{"compound": "zinc-blende Ge0.5Si0.5", "space_group": "F-43m", "system": "Br_Ge, each chemical potential set to the energy per atom of the pure element", "method": "r2SCAN with HSE06 band edges", "remark": "a lower state may be missing; not checked against measurements", "defect formation energy at mid-gap [eV]": 3.34, "favored charge state for the Fermi level at the gap center [e]": 1}
{"compound": "gas-phase dissociation Sn(iPr)(NMe2)2 → Sn(NMe2)2 + iPr", "method": "B2GP-PLYP-D3(BJ)//ωB97X-D3(BJ)", "remark": "not checked against measurements", "0 K bond dissociation energy [eV]": 0.58}
{"compound": "Ba-substituted Ruddlesden-Popper Sr3Ti2O7 (4 Ba on Sr sites per 2 f.u.)", "system": "lowest arrangement found, stress-free, space group Fmm2", "method": "PBEsol", "remark": "not checked against measurements", "lowest zone-centre optical mode frequency (24-atom cell, LO–TO splitting neglected) [1/cm]": 71, "frequency of the hardest optical Γ mode in the 24-atom cell with no LO-TO correction [1/cm]": 780}
{"compound": "dissociation step *Ni(PF3)3 → *Ni(PF3)2 + *PF3 on the (111) facet of NiSi terminated by both Ni and Si", "method": "rev-vdW-DF2", "remark": "an earlier saddle may be higher", "transition-state Ni–P bond length for the bond being broken [Å]": 3.79, "ν_imag of the transition state (magnitude, slab frozen) [1/cm]": 23, "Bader charge on the adsorbate in the transition state (net) [e]": -0.22, "zero-point energy correction to the forward activation energy [eV]": -0.01}
{"compound": "Cu 2-atom cluster on α-cristobalite SiO2(101) with 4.9 Cl per square nanometre", "system": "before reaction with the surface", "method": "HSE06+D3(BJ)//r2SCAN+rVV10", "remark": "the same calculation in r2SCAN+rVV10 missed its lab check", "energy of the heaped or upright form less the flat-lying form [eV]": 0.24}
{"compound": "BaMg2", "space_group": "P63/mmc", "system": "r2SCAN structure", "method": "LAK + Boltzmann transport with a constant mean free path", "remark": "the same calculation in r2SCAN missed its lab check; so anisotropic that a polycrystal's value can lie far from the mean", "ordinary Hall effect (OHE) coefficient in a weak a-axis magnetic field at 295 K (negative for electrons) [×10⁻¹⁰ m³/C]": 6.13, "low-field ordinary R_H (295 K, H ∥ c) [×10⁻¹⁰ m³/C]": 8.25, "orientationally averaged weak-field ordinary Hall coefficient at 295 K [×10⁻¹⁰ m³/C]": 6.84}
{"compound": "non-crystalline In–Ga–Zn oxide with [In]:[Ga]:[Zn] = 1:1:2", "system": "O atom (bonded to 2 In, 1 Ga and 1 Zn at 1.81 to 2.35 Å), undefected host, quenched structure no. 4", "method": "r2SCAN", "remark": "such values missed their lab check; a learned potential made the glass", "¹⁷O quadrupolar coupling constant C_Q [MHz]": -3.66, "quadrupole asymmetry parameter η": 0.18}
{"compound": "Al(CH3)F2 adsorbed on Al-terminated Al3Ta(110)", "method": "r2SCAN+rVV10//rev-vdW-DF2", "remark": "the same calculation in rev-vdW-DF2 missed its lab check on binding energies", "ΔG_ads (harmonic approximation, 200 °C, 10 Pa) [eV]": -1.06, "ΔG_ads (harmonic approximation, 300 °C, 10 Pa) [eV]": -0.79, "ΔG_ads (harmonic approximation, 400 °C, 10 Pa) [eV]": -0.53}
{"compound": "reaction Ru(EtCp)(dmpd)* → Ru(CH3C(CH)CHC(CH2)CH3)(EtCp)* + H* on Ru(0001) precovered with 0.6 dmpd per nm²", "system": "1.59 nm² cell, dmpd: 2,4-dimethylpentadienyl", "method": "harmonic transition-state theory on r2SCAN+rVV10//rev-vdW-DF2", "remark": "the same calculation in rev-vdW-DF2 missed its lab check on clean surfaces' barriers; any barrier to entering the layer is left out; may be too fast, as any rise to the separated fragments isn't counted", "log10(s_r) at 300 °C, with s_r the reactive sticking coefficient without blocking by the layer": 0.0}
{"compound": "dissociation of Rh(acac)3* into Rh(acac)2* and acac* on Rh(111) with 5.1 preadsorbed O atoms per nm²", "system": "1.57 nm² cell, acac: acetylacetonate", "method": "harmonic transition-state theory on r2SCAN+rVV10//rev-vdW-DF2", "remark": "the same calculation in rev-vdW-DF2 missed its lab check on clean surfaces' barriers; the energy of spin polarization is rev-vdW-DF2's; any barrier to entering the layer is left out; DFT didn't follow the whole path; the slab's lower magnetic state isn't used; may be too fast, as any rise to the separated fragments isn't counted", "log10(s_r) at 300 °C, with s_r the reactive sticking coefficient without blocking by the layer": -0.1}
{"compound": "reaction Al(C2H5)(Cp)* → Al(Cp)* + C2H5* on Al/Rh-terminated RhAl(110)", "method": "rev-vdW-DF2", "transition-state Al–C bond length for the bond being broken [Å]": 2.49, "ν_imag of the transition state (magnitude, slab frozen) [1/cm]": 128, "Bader charge on the adsorbate in the transition state (net) [e]": 0.30, "zero-point energy correction to the forward activation energy [eV]": -0.01}
{"compound": "Ga-Zn-O in the amorphous phase (Ga:Zn at. ratio 1:2)", "system": "O atom (bonded to 1 Ga and 2 Zn at 1.80 to 1.93 Å), undefected host, quenched structure no. 2", "method": "HSE06 on r2SCAN geometries", "remark": "such values missed their lab check; a learned potential made the glass", "¹⁷O quadrupolar coupling constant C_Q [MHz]": 4.27}